Computed values

LAK on r2SCAN geometries run on amorphous InGaZnO4 (cooled at 3 K/ps), Ga atom (bonded to 4 O at 1.80 to 1.87 Å), defect-free, quenched sample 3 (remark: such values missed their lab check; a learned potential made the glass; the sign means little, as η is near 1) finished: ⁷¹Ga NMR quadrupolar coupling parameter C_Q = -12.7 MHz